First-principles data

harmonic transition-state theory on optB88-vdW//rev-vdW-DF2 predicts that the reaction Ru(CH3C(O)CHC(CH2)O)(acac)(CO)2* → Ru(acac)(CO)2* + CH3C(O)CHC(CH2)O* on Ru(0001) precovered with 15.7 Si per nm² (1.59 nm² cell, acac: acetylacetonate) (remark: the same calculation in rev-vdW-DF2 missed its lab check on clean surfaces' barriers; an adsorbed state may be short-lived; the search may have missed a lower arrangement of the layer; the barrier may be far too high, as the top wasn't joined to the reactant; no saddle, as the path falls straight to the products; further bonds break past the saddle) has a log10 of the forward rate constant in s⁻¹ at 200 °C of 5.7, a log10 of the forward rate constant in s⁻¹ at 300 °C of 6.8 and a log10 of the forward rate constant in s⁻¹ at 400 °C of 7.5.

harmonic transition-state theory on optB88-vdW//rev-vdW-DF2 predicts that the reaction SiF2(CH3)2* → SiF2CH3* + CH3* on Mo(110) (remark: the same calculation in rev-vdW-DF2 missed its lab check on barriers; DFT didn't follow the whole path) has a log10 of the forward rate constant in s⁻¹ at 200 °C of 3.7, a log10 of the forward rate constant in s⁻¹ at 300 °C of 4.9, a log10 of the forward rate constant in s⁻¹ at 400 °C of 5.8, a 300 °C reverse rate constant per site at unit coverages, log10(k/s⁻¹) of -2.1 and a common logarithm of the reaction probability per molecule striking the surface from the gas at 300 °C of -6.5.